## 4H-silicon carbide, complex of scandium at the silicon position and interstitial carbon, 4H polytype, charge -2, spin 1/2, on the quasi-cubic site of Si, about Cs symmetry, nucleus: C with 1 C at 1.39 Å, 2 Si at 1.73 to 1.86 Å and 1 Sc at 2.11 Å, part of the defect and with the most spin, mean of 2 alike
r2SCAN on HSE06 geometries results
spin density integrated over the atom's Voronoi cell: 0.260 electrons

## m-hafnium oxide, complex of carbon at the oxygen position and sulfur at the oxygen position, charge +1, spin 1/2, on the O site with 3 Hf at a mean 2.08 Å and the O site with 3 Hf at a mean 2.08 Å, about C1 symmetry, nucleus: Hf with 6 O at 2.03 to 2.27 Å, 1 C at 2.25 Å and 1 S at 3.22 Å, 2.25 Å from the atom with the most spin
DD-PBE0 on HSE06 geometries results
spin density integrated over the atom's Voronoi cell: 0.013 electrons